First-principles data

Cu2PtMn (I4/mmm)
functional: r²SCAN
a: 3.740 Å
unit-cell parameter c: 7.574 Å
mass density: 11.82 g/cm3
mean nearest-neighbour distance: 2.644 Å
minimum first-shell distance around Cu: 2.644 Å
longest Cu–neighbour distance in the first coordination sphere: 2.661 Å

Zn2CdSSe2 (Cm), +1% uniaxial deformation along [100]
functional: r²SCAN
a: 13.57 Å
lattice constant b: 4.015 Å
unit-cell parameter c: 5.727 Å
mass density: 5.093 g/cm3
mean nearest-neighbour distance: 2.421 Å
minimum first-shell distance around Cd: 2.552 Å